Computed values

Within DFT-HSE06, K2AuCuSe2 (C2/m) (-1.5% biaxial strain in the (010) plane) is found to have a calculated E_g of 2.27 eV.
Pb2SnSiSb4 (I-4) (at 4.5 GPa) was studied in WC, where its calculated E_g equals 0.00 eV.
Within DFT-r2SCAN, LiHoO2 (R-3m) is found to have a formation energy per atom of -3.16 eV atom⁻¹.
RaAs2O6 (P-31m) (+2.4% uniaxial strain along [1-100]) was studied in DFT-HSE06 (remark: doubtful), where its m_h* (harmonic average over directions) equals 1.881 m₀.
delafossite YCuO2 (R-3m) (+2.4% biaxial strain in the (10-10) plane) was studied in PET-OMAD-S (machine-learned potential), where its elastic strain energy equals 13.71 meV per atom and its average in-plane stress (tensile positive) equals 5.806 GPa.
SiSn (P63mc) was studied in DFT-PBEsol, where its calculated E_g equals 0.34 eV.
Within PBE+U, Ba3Ti2MnO9 (P63/mmc) is found to have a magnetic moment of 0.20 μ_B/atom.
Within rVV10, C10H8BI2N2 (P-1) (remark: without LO-TO splitting) is found to have a highest-frequency Γ mode without LO–TO splitting of 3125 1/cm.
Within DFT-r2SCAN, Sc3Ga2Al2N7 (R3m) (-1.2% uniaxial strain along [11-20]) is found to have a V/N of 9.9 Å^3/atom.
IrPtGe2Si2 (R-3m) (+1.2% biaxial strain in the (0001) plane) was studied in DFT-r2SCAN, where its density of states within about 0.2 eV of the Fermi energy equals 0.206 states/eV per atom and its average in-plane stress (tensile positive) equals 1.970 GPa.
Within RPA@r2SCAN, IrNiP (P4/nmm) (remark: doubtful: it includes the strain energy of another functional's geometry) is found to have a formation energy per atom of -0.34 eV atom⁻¹.
In3GaP2As2 (Amm2) was studied in DFT-PBEsol, where its V/N equals 25.4 Å^3/atom.
Within vdW-DF-cx, PbZn7O8 (P3m1) is found to have a m_h* (harmonic average over directions) of 2.724 m₀.
Within SevenNet-0 (machine-learned potential), YCu3B2 (P6/mmm) is found to have a formation energy per atom of -0.06 eV atom⁻¹.
NbMoSe4 (Pm) was studied in GFN1-xTB (tight binding), where its V/N equals 18.3 Å^3/atom.
Within MACE-MPA-0 (machine-learned potential), Na2AlCoO4 (P2/m) is found to have a V/N of 9.9 Å^3/atom.
Within MGGAC, RbKZnTe (F-43m) (on the lattice of RbKHgTe) is found to have a m_h* (harmonic average over directions) of 0.545 m₀.
SnGeSSe (P21/m) (+1% biaxial strain in the (001) plane) was studied in r2SCAN+rVV10, where its maximum distance from Ge to its first-shell neighbors equals 2.595 angstrom and its lattice strain Δd/d_0 of the (001) planes equals -0.541 %.
Ti5B6 (Cmmm) was studied in MACE-MPA-0 (machine-learned potential) (remark: without LO-TO splitting), where its highest-frequency Γ mode without LO–TO splitting equals 789 1/cm.
MoPd6Au2 (C2/m) was studied in DFT-PBEsol, where its mean distance between the molybdenum site and the 12 closest atoms equals 2.755 angstrom.
Ga2Al2NP3 (Cm) was studied in DFT (LDA) (remark: doubtful: it includes the strain energy of another functional's geometry), where its formation energy per atom equals -0.60 eV atom⁻¹.
Within PET-OMat-S (machine-learned potential), K2SnHfSe4 (Imma) is found to have a G_H of 23.51 GPa, an aggregate Young's modulus Y (VRH) of 57.98 GPa, an ω_max(Γ) of the simulation cell of 177.2 1/cm, a relative energy vs. the P2/m ordering with 46% heteroatomic pairs of 16.96 meV per atom, a ν_H of 0.233 and a longitudinal wave velocity of the polycrystalline aggregate of 3.672 km s⁻¹.
Rb2CaBr2I2 (I4/mmm) (on the lattice of Rb2CaCl2I2) was studied in PET-MAD-S 1.6 (machine-learned potential), where its bulk elastic modulus equals 23 GPa.
BaCaMg4Bi4 (Cmme) was studied in PBEsol+D3(BJ) (remark: doubtful: the gap is so narrow that the bands may be crossed or inverted), where its calculated E_g equals 0.09 eV.